Calculated properties

PBE run on CaSrTi2O6 (P4mm) (remark: doubtful) finished: unit cell dimension c = 8.039 Å
PET-OMat-S (machine-learned potential) run on LiScZn2O4 (P4/mmm) finished: volume per atom = 11.2 A^3/atom
PBEsol run on Nb2GeO2, ultrathin sheet finished: average nearest-neighbour interatomic distance = 2.058 Å, geometric thickness (center to center of the outermost atoms) = 6.872 Å, lattice parameter a = 3.026 Å, average distance from the Nb site to its 2 nearest neighbors = 1.880 Å
PBEsol run on LiFe2ZnAs2 (Pmma), -1% biaxial strain in the (001) plane finished: maximum distance from As to its first-shell neighbors = 2.749 Å, out-of-plane strain normal to (001) = 0.774 %
PET-OMat-S (machine-learned potential) run on Y3Al5N8 (Cm) finished: volume per atom = 13.3 A^3/atom
r2SCAN run on Ni4GeSi3 (R3) (remark: doubtful: it includes the strain energy of another functional's geometry) finished: formation energy per atom = -0.28 eV/atom
SCAN run on HfTi3Si4 (Pm) finished: density of electronic states g(E) within roughly 0.2 eV on either side of the Fermi level = 0.270 states/eV per atom
r2SCAN run on Co3Pd (Pmm2) finished: density of electronic states g(E) within roughly 0.2 eV on either side of the Fermi level = 0.661 states/eV per atom, mean Fermi speed = 3.662 10⁵ m/s, spin polarization P close to the Fermi level = -63.34 %, largest local spin magnetic moment μ_spin = 2.006 μ_B
rev-vdW-DF2 run on AlBP2 (C2/m), +2% uniaxial strain along [010], other dimensions held finished: theoretical energy band gap = 0.00 eV
PBEsol run on Al8AsPSb6 (Amm2), +5.4% shear strain between [001] and [100] (remark: doubtful) finished: mh* (harmonic average over directions) = 0.190 mₑ
PBEsol run on La2ReO5 (I4/m), -1.5% uniaxial strain along [110] finished: unit cell dimension c = 5.989 Å, theoretical density = 7.703 g/cm3, average nearest-neighbour interatomic distance = 2.100 Å, minimum distance from O to its nearest neighbors = 1.925 Å, maximum distance from O to its first-shell neighbors = 2.397 Å, mean lateral strain ε_lat = 0.515 %
r2SCAN+D4 run on CaMg2Sb2 (P-3m1) finished: theoretical energy band gap = 1.18 eV
revTPSS run on ZrCuSi2 (P4/nmm) finished: density of electronic states g(E) within roughly 0.2 eV on either side of the Fermi level = 0.388 states/eV per atom
HSE06 run on GeHf3O8 (Pmmm) finished: theoretical minimum direct energy gap = 3.304 eV
PET-OMat-S (machine-learned potential) run on HgZnSeTe (Amm2) finished: lowest ω_opt(Γ) (< 0 if imaginary) = -89.00 1/cm
PET-OMat-S (machine-learned potential) run on ErScAuGa (F-43m) finished: formation energy per atom = -0.69 eV/atom
PBEsol run on ZrPtGeSi (Pm) finished: formation energy per atom = -0.61 eV/atom
LDA run on Zn2SO4 (P2/c), +1.5% biaxial strain in the (001) plane finished: mh* (harmonic average over directions) = 0.630 mₑ, strain energy Es = 1.609 meV atom⁻¹, average in-plane stress (tensile positive) = 1.288 GPa
PBEsol run on HfZrC2 (R-3m), -3.6% biaxial strain in the (0001) plane finished: lattice parameter a = 3.162 Å, unit cell dimension c = 16.41 Å, theoretical density = 10.30 g/cm3, average nearest-neighbour interatomic distance = 2.275 Å, minimum distance from Hf to its nearest neighbors = 2.269 Å, maximum distance from Hf to its first-shell neighbors = 2.269 Å
r2SCAN run on Pb2SSe (P4/mmm) finished: formation energy per atom = -0.67 eV/atom
PET-OMat-S (machine-learned potential) run on NiCuAl2 (P4/mmm) finished: formation energy per atom = -0.44 eV/atom
MACE-MPA-0 (machine-learned potential) run on L10 CoPt finished: lowest ω_opt(Γ) (< 0 if imaginary) = 146.9 1/cm
CHGNet 0.3.0 (machine-learned potential) run on TiCo6Ge3Si3 (P3m1), -2% biaxial strain in the (0001) plane finished: volume per atom = 12.1 A^3/atom
r2SCAN+rVV10 run on AgIn4 (I4/mmm), on the lattice of CuIn4 finished: density of electronic states g(E) within roughly 0.2 eV on either side of the Fermi level = 0.395 states/eV per atom